First-principles data

β-Si3N4(0001) (6.0 OH/nm², 6.0 NH/nm²), F atom (bonded to B) of intact adsorbed BF3, surface coverage 0.67 nm⁻² by r2SCAN ΔSCF on r2SCAN+rVV10 geometries (remark: its lab check passed, but had no case like this; the surface is metastable, as it has a lower form; a bond of the surface opens) → F 1s BE (vs. E_vac of the adsorbate-free surface, one-point calibration to experiment) 690.77 eV
a-Al2O3 (7.2 OH/nm²), F atom (in a molecule with no bond to the surface; bonded to C; F-C 1.31 Å; one of 4 alike) of intact adsorbed hexafluorobutadiene, surface coverage 0.90 nm⁻² by PBEsol ΔSCF on r2SCAN+rVV10 geometries (remark: its lab check passed, but had no case like this; one small patch, and a learned potential made the glass; the surface is metastable, as it has a lower form) → F 1s BE (vs. E_vac of the adsorbate-free surface, one-point calibration to experiment) 693.34 eV
amorphous Al2O3 on amorphous InGaZnO4, added F atom (bonded to 1 Ga at 2.04 Å, 1 Zn at 2.19 Å and 1 In at 2.32 Å; 6.3 Å into the amorphous InGaZnO4 from the interface) at an O vacancy with added F (charge +1; 6.3 Å into the amorphous InGaZnO4 from the interface) in a stack by r2SCAN ΔSCF on HSE06 geometries (remark: atoms' shifts narrowly missed their lab check; one small model of the interface) → F 1s core-level binding energy referenced to the a-InGaZnO4 VBM (calibrated against one experimental line) 683.54 eV
pristine Cu(111), F atom (in F5Mo; bonded to Mo, and to Cu of the surface; F-Mo 2.04 Å, F-surface Cu 2.09 Å; one of 2 alike) of the adsorbed product of the step MoF6 → MoF5* + F*, surface coverage 1.14 nm⁻² by r2SCAN ΔSCF on r2SCAN+rVV10 geometries (remark: its lab check passed, but had no case like this; may be in another magnetic state; the product may have lower forms) → F 1s core-level binding energy (CLBE, Fermi-level reference, aligned to one measured peak) 682.72 eV
aminated m-HfO2(001) (3.8 μ-NH2 nm⁻², 3.8 μ-OH nm⁻²), F atom (bonded to 2 Hf of the surface) of reacted WF6 (split into F5H2NW (with NH2 from the slab, on Hf and O) and F (on Hf)), surface coverage 0.95 nm⁻² by r2SCAN ΔSCF on r2SCAN+rVV10 geometries (remark: its lab check passed, but had no case like this; the surface is metastable, as it has a lower form; other products may be lower) → F 1s BE (vs. E_vac of the adsorbate-free surface, one-point calibration to experiment) 689.27 eV
(2×2)-O/Ru(0001) (0.25 ML, hcp hollow), F atom (bonded to C, and to Ru of the surface) of intact adsorbed CF2, surface coverage 0.99 nm⁻² by PBEsol ΔSCF on r2SCAN+rVV10 geometries (remark: its lab check passed, but had no case like this; at best metastable, as a reacted form is lower) → F 1s core-level binding energy (CLBE, Fermi-level reference, aligned to one measured peak) 685.46 eV
Si(100)-(2×1), with one NH2 and one H on each dimer, and every NH2 on the same side of the row, F atom (bonded to Si; 1.6 Å above the adsorbate-free surface's top heavy atom) of intact adsorbed SiF4, coverage 0.85 per nm² by HSE06 ΔSCF on r2SCAN+rVV10 geometries (remark: its lab check passed, but had no case like this) → F 1s BE (vs. E_vac of the adsorbate-free surface, one-point calibration to experiment) 690.09 eV
bare W(110), F atom (bonded to H, and to W of the surface) of intact adsorbed HF, coverage 0.88 per nm² by RPBE ΔSCF on r2SCAN+rVV10 geometries (remark: its lab check passed, but had no case like this; at best metastable, as a reacted form is lower) → F 1s core-level binding energy (CLBE, Fermi-level reference, aligned to one measured peak) 686.16 eV
(111)-oriented bixbyite In2O3 with a bare surface, F atom (bonded to 2 In of the surface) of reacted HF (split into F (on In) and H (on O)), surface coverage 0.56 nm⁻² by HSE06 ΔSCF on r2SCAN+rVV10 geometries (remark: its lab check passed, but had no case like this; other products may be lower) → F 1s BE (vs. E_vac of the adsorbate-free surface, one-point calibration to experiment) 688.62 eV
Ti3AlC(001)/m-HfO2(001)/Ti3AlC(001) stack, added F atom (bonded to 5 Ti at 2.05 to 2.09 Å; 2.1 Å into the electrode from the electrode's outer plane) at F on C's site (2.1 Å into the electrode from the electrode's outer plane) in a stack by PBEsol ΔSCF on r2SCAN geometries (remark: atoms' shifts narrowly missed their lab check; one small model of the interface; includes a wider rearrangement of the stack; the stack's own moments are left out) → F 1s XPS peak position in binding energy (EF = 0, calibrated to one measured peak) 687.76 eV
(001)-oriented anatase TiO2 after surface hydroxylation (4.7 × 10¹⁴ terminal OH groups/cm²), F atom (in F3Ti; bonded to Ti; one of 3 alike) of the adsorbed product of the step O-H* + TiF4 → O-TiF3* + HF, surface coverage 0.78 nm⁻² by PBEsol ΔSCF on r2SCAN+rVV10 geometries (remark: its lab check passed, but had no case like this; the real surface's full reconstruction is left out; the product may have lower forms) → F 1s BE (vs. E_vac of the adsorbate-free surface, one-point calibration to experiment) 690.02 eV
bare w-ZnO(10-10), F atom (in F5Mo; bonded to Mo, and to Zn of the surface; F-Mo 2.01 Å, F-surface Zn 1.94 Å) of reacted MoF6 (split into F5MoO (with O from the slab, on Zn) and F (on Zn)), surface coverage 0.75 nm⁻² by r2SCAN ΔSCF on r2SCAN+rVV10 geometries (remark: its lab check passed, but had no case like this; other products may be lower) → F 1s BE (vs. E_vac of the adsorbate-free surface, one-point calibration to experiment) 690.86 eV